- Al5As2Sb3 (I-4m2), +1.5% biaxial strain in the (001) plane, other dimensions held: PBEsol (remark: without LO-TO splitting) highest-frequency Γ mode without LO–TO splitting 340 cm-1
- Y$_{3}$GeF$_{5}$ (P$\bar{6}$2m): PET-MAD-S 1.6 (machine-learned potential) (remark: without LO-TO splitting) highest-frequency Γ mode without LO–TO splitting 379 cm-1
- AlB$_{3}$P$_{4}$ (P$\bar{4}$3m): PBEsol (remark: without LO-TO splitting) highest-frequency Γ mode without LO–TO splitting 699 cm-1
- SnCSi$_{2}$O$_{8}$ (Immm): PBE (remark: without LO-TO splitting) highest-frequency Γ mode without LO–TO splitting 922 cm-1
- intermetallic NiZnGa$_{2}$ (P$\bar{3}$m1): PBEsol (remark: without LO-TO splitting) highest-frequency Γ mode without LO–TO splitting 280 cm-1
- dicesium trisulfide (Cmc2$_{1}$), -1% (010) biaxial strain: PBEsol (remark: without LO-TO splitting) highest-frequency Γ mode without LO–TO splitting 460 cm-1
- BeMg3O4 (I-42m): PET-OMat-S (machine-learned potential) (remark: without LO-TO splitting) highest-frequency Γ mode without LO–TO splitting 630 cm-1
- Cs$_{2}$CdS$_{2}$O$_{6}$ (R$\bar{3}$m): PBEsol (remark: without LO-TO splitting) highest-frequency Γ mode without LO–TO splitting 925 cm-1
- ordered Ge$_{0.5}$Si$_{2.5}$N$_{4}$ (Pm), uniaxially strained by +1.5% along [010]: PET-MAD-S 1.6 (machine-learned potential) (remark: without LO-TO splitting) highest-frequency Γ mode without LO–TO splitting 1027 cm-1
- CuPt-ordered Ga$_{0.5}$Al$_{0.5}$As (R3m), uniaxially strained by +1.5% along [0001]: LDA (remark: without LO-TO splitting) highest-frequency Γ mode without LO–TO splitting 362 cm-1
- intermetallic TiNbRu$_{2}$ (Fm$\bar{3}$m), at p = 15 GPa: PBEsol (remark: without LO-TO splitting) highest-frequency Γ mode without LO–TO splitting 239 cm-1
- ordered ZnSi$_{0.5}$Ge$_{0.5}$As$_{2}$ (Pc): MACE-MPA-0 (machine-learned potential) (remark: without LO-TO splitting) highest-frequency Γ mode without LO–TO splitting 362 cm-1